Computed values

At the mBJ level, hafnium tin oxide (HfSn3O8) (space group C222) (on the lattice of HfTi3O8) shows a mean electron effective mass of 0.45 m_e.

According to DFT-PBEsol, indium aluminum phosphide (In3AlP4) (space group Pm) has a mean electron effective mass of 0.10 m_e.

At the PBEsol+U level, SrBaTi2O6 (space group P4/mmm) shows a mean electron effective mass of 0.62 m_e.

According to PBE+D3, Al3As2Sb (space group P3m1) has a mean electron effective mass of 0.10 m_e.

According to DFT-PBEsol, Sc3InBN5 (space group R3m) has a mean electron effective mass of 0.48 m_e.

According to DFT-r2SCAN, Cd3Br4Cl2 (space group P-1) has a mean electron effective mass of 0.31 m_e.

At the TPSS level, ZrTiO4 (space group P-4m2) (at 5 GPa) (remark: doubtful) shows a mean electron effective mass of 1.04 m_e.

According to DFT-PBEsol, HfZr2SiO8 (space group Pmm2) has a mean electron effective mass of 0.40 m_e.

According to rVV10, Al3B4N7 (space group Cm) (at 8 GPa) (remark: doubtful: the cell isn't fully relaxed) has a mean electron effective mass of 0.58 m_e.

At the rev-vdW-DF2 level, moschelite (HgI) (+0.75% uniaxial strain along [100]) shows a mean electron effective mass of 0.18 m_e.

According to DFT-r2SCAN, PbZrO3 (space group Amm2) (+2% uniaxial strain along [010], other dimensions held) has a mean electron effective mass of 0.36 m_e.

According to DFT-PBEsol, indium gallium sulfide (InGaS3) (space group C2/m) (+0.5% biaxial strain in the (001) plane) has a mean electron effective mass of 0.12 m_e.

At the optB88-vdW level, mercury indium gallium telluride (HgInGaTe4) (space group Aem2) (remark: doubtful: the gap is so narrow that the bands may be inverted) shows a mean electron effective mass of 0.04 m_e.

At the WC level, calcium lead tin oxide (Ca2PbSnO6) (space group Pmm2) (on the lattice of Ca2TiSnO6) shows a mean electron effective mass of 0.21 m_e.

According to rev-vdW-DF2, Ge4S2SeTe (space group Pm) (+2% biaxial strain in the (001) plane) has a mean electron effective mass of 0.18 m_e.

According to DFT-r2SCAN, TiSiO4 (space group F-43m) has a mean electron effective mass of 3.88 m_e.

According to DFT-PBEsol, InHF2 (space group P4/mmm) (-0.8% biaxial strain in the (001) plane) has a mean electron effective mass of 0.28 m_e.

According to DFT-PBE, Ga5AlPAs5 (space group Pm) has a mean electron effective mass of 0.04 m_e.

According to DFT-r2SCAN, InGa2AlO6 (space group R3) (+1% uniaxial strain along [1-100], other dimensions held) has a mean electron effective mass of 0.26 m_e.

At the DFT-PBE level, In8P7As (space group Cm) (-3% biaxial strain in the (010) plane) shows a mean electron effective mass of 0.04 m_e.

At the RPBE level, cesium sodium chloride (CsNaCl2) (space group R-3m) shows a mean electron effective mass of 0.44 m_e.

According to DFT-PBEsol, indium aluminum oxide (In3AlO6) (space group R3) has a mean electron effective mass of 0.20 m_e.

According to DFT-PBEsol, barium zirconium titanium oxide (Ba2ZrTiO6) (space group Pmm2) has a mean electron effective mass of 0.71 m_e.

According to PBE+D3(BJ), In3GaSe2S2 (space group P3m1) (-3% biaxial strain in the (0001) plane) has a mean electron effective mass of 0.14 m_e.